We ran DFT-LDA on trigonal ordered KGaS0.25Se1.75 [P3m1] (remark: doubtful: it includes the strain energy of another functional's geometry) and found that its formation energy is -0.18 eV/atom.

We ran AM05 on tetragonal Mn1 N1 O2 Sr1 [P4/mmm] and found that its formation energy is -1.64 eV/atom.

When Sc2AlAs3 [P-6m2] is calculated with DFT (PBE), the formation energy is -0.86 eV/atom.

We ran DFT (PBE) on YAu4Al8 [I4/mmm] and found that its formation energy is -0.34 eV/atom.